Calculated properties

We ran DFT (r2SCAN) on the (0 0 1) ordered Zr₀.₂Ti₀.₈N surface [Immm, no. 71] (7.6 Å film) and found that its density of states within about 0.2 eV of the Fermi level is 0.517 states/eV per atom.
When the (10-10) Hf₂CO surface [R-3m, no. 166] (3.7 Å film) is calculated with DFT (PBE), the density of states within about 0.2 eV of the Fermi level is 0.629 states/eV per atom.